r²SCAN+U (on a learned potential's structures, which DFT didn't relax again where its forces were small, with any size correction from that potential's own relaxations) predicts that pseudobrookite Fe2TiO5 has a migration barrier for interstitial H along the easiest path of 0.513 eV. r²SCAN+rVV10 (on a learned potential's structures, which DFT didn't relax again where its forces were small, with any size correction from that potential's own relaxations) gives Cu3AsTe4 (space group I-42m) (ion: H, by: interstitial, directions: 1) (remark: here with no correction for the supercell's size) a migration barrier for interstitial H along the easiest path of 0.23 eV. r²SCAN (on a learned potential's structures, which DFT didn't relax again where its forces were small, with any size correction from that potential's own relaxations) predicts that In2Si2O7 (space group C2/m) has a migration barrier for interstitial H along the easiest path of 0.786 eV. r²SCAN (on a learned potential's structures, which DFT didn't relax again where its forces were small, with any size correction from that potential's own relaxations) predicts that HfTa2C2 (space group No. 71) (ion: H, by: interstitial, directions: 1) has a migration barrier for interstitial H along the easiest path of 0.47 eV. r²SCAN+U (on a learned potential's structures, which DFT didn't relax again where its forces were small, with any size correction from that potential's own relaxations) predicts that HoFe3(BO3)4 (space group R32) has a migration barrier for interstitial H along the easiest path of 0.873 eV. r²SCAN+U (on a learned potential's structures, which DFT didn't relax again where its forces were small, with any size correction from that potential's own relaxations) predicts that wolframite-type MnMoO4 (space group P2/c) has a migration barrier for interstitial H along the easiest path of 0.809 eV. r²SCAN (on a learned potential's structures, which DFT didn't relax again where its forces were small, with any size correction from that potential's own relaxations) predicts that Hf2TiN3 (space group No. 139) (ion: H, by: interstitial, directions: 1) has a migration barrier for interstitial H along the easiest path of 1.12 eV. r²SCAN (on a learned potential's structures, which DFT didn't relax again where its forces were small, with any size correction from that potential's own relaxations) predicts that SmLuO3 (space group No. 62) has a migration barrier for interstitial H along the easiest path of 0.472 eV. r²SCAN (on a learned potential's structures, which DFT didn't relax again where its forces were small, with any size correction from that potential's own relaxations) gives monoclinic Gd2MoO6 a migration barrier for interstitial H along the easiest path of 0.398 eV. r²SCAN (on a learned potential's structures, which DFT didn't relax again where its forces were small, with any size correction from that potential's own relaxations) predicts that alpha-Zn3V2O8 has a migration barrier for interstitial H along the easiest path of 0.4 eV. r²SCAN (on a learned potential's structures, which DFT didn't relax again where its forces were small, with any size correction from that potential's own relaxations) gives BaY2O4 (space group No. 62) a migration barrier for interstitial H along the easiest path of 0.435 eV. r²SCAN (on a learned potential's structures, which DFT didn't relax again where its forces were small, with any size correction from that potential's own relaxations) predicts that Ga2GeO5 (space group No. 58) has a migration barrier for interstitial H along the easiest path of 1.141 eV. r²SCAN (on a learned potential's structures, which DFT didn't relax again where its forces were small, with any size correction from that potential's own relaxations) gives Ho2Sn2O7 (space group No. 227) a migration barrier for interstitial H along the easiest path of 0.554 eV. r²SCAN (on a learned potential's structures, which DFT didn't relax again where its forces were small, with any size correction from that potential's own relaxations) gives rutile GeO2 (ion: H, by: interstitial, directions: 1) a migration barrier for interstitial H along the easiest path of 0.713 eV. r²SCAN+U (on a learned potential's structures, which DFT didn't relax again where its forces were small, with any size correction from that potential's own relaxations) gives GdVO4 (space group I41/amd) (ion: H, by: interstitial, directions: 1) a migration barrier for interstitial H along the easiest path of 0.36 eV. r²SCAN (on a learned potential's structures, which DFT didn't relax again where its forces were small, with any size correction from that potential's own relaxations) predicts that La2ZnO4 (space group No. 138) (ion: H, by: interstitial, directions: 1) (remark: here with no correction for the supercell's size) has a migration barrier for interstitial H along the easiest path of 0.685 eV.